1. CHCCHCCO adsorbed on the Rh (100) facet: r²SCAN+rVV10//rev-vdW-DF2 (remark: the same calculation in rev-vdW-DF2 missed its lab check) adsorption energy (negative values indicate binding) -6.51 eV, formation energy E_f with respect to gaseous CH4, H2O and H2 5.75 eV
2. Si(OEt)4 adsorbed on a free monolayer of WSe2, molecular adsorption, coverage 0.66 nm⁻²: RPBE-D3//r²SCAN+rVV10 (remark: not checked against measurements) E_ads (negative for stable adsorption) -0.83 eV
3. InMe3 adsorbed on α-cristobalite SiO2(101) with 4.9 Si-H per nm², molecular adsorption, coverage 0.61 nm⁻²: HSE06-D3//r²SCAN+rVV10 (remark: not checked against measurements) E_ads (negative for stable adsorption) -0.62 eV
4. IrCl(CO)3 on Al/Ir-terminated IrAl(110) in the presence of preadsorbed CH3 (5.9 × 10¹⁴ cm⁻²), slab cell with a surface area of 1.02 nm²: r²SCAN+rVV10//rev-vdW-DF2 (remark: the same calculation in rev-vdW-DF2 missed its lab check on clean surfaces) adsorption energy (negative values indicate binding) -3.22 eV